Simulation summary

LiBeBO3 [P-6] by r²SCAN => density 2.60 g/cm^3, energy relative to competing phases 50 meV atom⁻¹, E_coh per atom 6.00 eV/atom
Heusler InNi2Mg [Fm-3m] by r²SCAN => G-modulus 44 GPa, tensile modulus 117 GPa
CaNp2B6 [P6/mmm] by r²SCAN => atomic volume 12.0 Å³/atom
TlPb2ScS4 [Cmmm] by r²SCAN+rVV10 => density 6.67 g/cm^3, energy relative to competing phases 27 meV atom⁻¹, E_coh per atom 4.25 eV/atom
monoclinic Li4SbS2Br3 [P2_1/m] by r²SCAN+D4 => atomic volume 20.7 Å³/atom
trigonal Ti2Cd4O (titanium cadmium oxide) [P-3m1] by r²SCAN => atomic volume 17.4 Å³/atom
rhombohedral MgZnTi2O6 (magnesium zinc titanium oxide) [R3] by an optimally tuned hybrid (PBE-based) => tuned percentage of short-range HF exchange 23.5 %, Wannier spread Ω of the orbital used for tuning 1.06 Å²
hexagonal intermetallic Pt3Sn4 [P6_3/mmc] by r²SCAN => atomic volume 22.7 Å³/atom
rhombohedral NaPdF6 (sodium palladium fluoride) [R-3], kelvin: 600 by PBEsol+DMFT on the frontier bands at 600 K, paramagnetic => PM-phase bandgap E_g with the frontier bands treated in DMFT 4.1 eV, single-axis long-lived local moment of the paramagnetic phase with the frontier bands treated in DMFT 1 Bohr magnetons, single-axis instantaneous local moment (frontier-band DMFT) 1 Bohr magnetons
monoclinic AcHfF7 (actinium hafnium fluoride) [P2_1/m] by TASK => excess of the minimum direct energy gap over E_g (DFT, TASK functional) 0.09 eV
perovskite CsCaH3 [Pm-3m] by G0W0 from r²SCAN, before the exciton => calculated G0W0 band gap without excitonic effects 5.90 eV
orthorhombic Na3VO4 (sodium vanadium oxide) [Pmn2_1] by r²SCAN => enthalpy of formation -2.36 eV/atom; vs lab value: Na3VO4 (phase not stated): formation enthalpy = -420 kcal/mol (298 K)
monoclinic Li2MnSn3O8 (lithium manganese tin oxide) [P2_1/c] by r²SCAN+U => enthalpy of formation -1.98 eV/atom
monoclinic CsScTi2O6 (cesium scandium titanium oxide) [C2/m] by r²SCAN+rVV10 => calculated electronic band gap 3.74 eV
orthorhombic MgFe2As2 (magnesium iron arsenide) [Pmma] by r²SCAN => enthalpy of formation -0.25 eV/atom
MnFe2Se4 [I-4] by r²SCAN => largest atom-resolved magnetic moment 4.24 Bohr magnetons, saturation magnetisation μ_0M_s 0.34 T, ferromagnetic stabilization energy relative to the lowest competing magnetic order -390.6 meV per magnetic atom
tetragonal TiMn2Co4Si (titanium manganese cobalt silicide) [P4/mmm] by r²SCAN => density 7.52 g/cm^3, energy relative to competing phases 20 meV atom⁻¹, E_coh per atom 4.75 eV/atom, Fermi-level density of states 0.23 per eV per atom
tetragonal intermetallic TiMn4ZnGa2 [I4_1/amd] by GGA-PBEsol => enthalpy of formation -0.12 eV/atom
TaNbCo2B4 [Pmc21] by r²SCAN => magnetization M 0.00 μB per atom
Lu2ZnHfO6 [Cmc21] by r²SCANh => enthalpy of formation -3.41 eV/atom
Cs3Bi [P213] by GGA-PBE => calculated direct gap E_g^dir 0.21 eV
orthorhombic Nb2N (niobium nitride) [Pnnm], without spin polarization by r²SCAN => K_0 264 GPa
hexagonal intermetallic NaCdIn [P-6m2] by the RPA on formation and cohesion (on PBEsol's orbitals) (remark: from fcc In) => RPA energy of formation ΔE_f -0.13 eV/atom
orthorhombic Mn2O4H [Pmc2_1] by r²SCAN+U => G-modulus 69 GPa, tensile modulus 171 GPa
rhombohedral EuBO3 [R-3c], U: 5, valence: 3 by r²SCAN+U, with Eu³⁺ and U = 5 eV => energy position of the topmost occupied 4f state from r²SCAN+U -3.9 eV, lowest-lying empty 4f level position calculated with r2SCAN + Hubbard U 1.8 eV
LuMgV2O6 [P1] by r²SCAN+U => largest atom-resolved magnetic moment 1.41 Bohr magnetons, saturation magnetisation μ_0M_s 0.33 T, ferromagnetic stabilization energy relative to the lowest competing magnetic order 5.5 meV per magnetic atom
tetragonal SrLa2Fe2O7 (strontium lanthanum iron oxide) [I4mm] by r²SCAN+U => magnetization M 0.00 μB per atom
monoclinic MoCsP2Te7 [C2] by r²SCAN => atomic volume 38.8 Å³/atom
tetragonal CuTiSiH [P4/nmm] by r²SCAN => K_0 155 GPa
tetragonal Be3As2 (beryllium arsenide) [P-4m2] by r²SCAN => enthalpy of formation -0.16 eV/atom
hexagonal intermetallic MnZn2 [P6/mmm] by GGA-PBE => atomic volume 14.1 Å³/atom
monoclinic ThZrO4 (thorium zirconium oxide) [P2_1/m] by HSE => magnetization M 0.00 μB per atom